| compound | space group | case | theory | remark | isotropic hyperfine constant a(²⁹Si) [MHz] | ²⁹Si anisotropic hyperfine parameter b (with A∥ = a + 2b) [MHz] |
|---|---|---|---|---|---|---|
| diamond cubic Si | Fd-3m | interstitial C, charge -1, spin 1/2, about Cs symmetry, nucleus: Si with 1 C at 1.81 Å and 3 Si at 2.32 to 2.44 Å, 2.71 Å from the atom with the most spin | DD-PBE0 on HSE06 geometries | the isotropic part lacks core polarization | -42.9 | -0.63 |
| β-silicon nitride | - | substitutional iron impurity at the silicon site, charge +1, spin 5/2, about Cs symmetry, nucleus: Si with 4 N at 1.72 to 1.74 Å, 3.1 Å from the atom with the most spin, mean of 2 alike | r2SCAN on HSE06 geometries | a state with opposed spins is lower; not HSE06's ground state; the isotropic part lacks core polarization | -3.80 | -0.56 |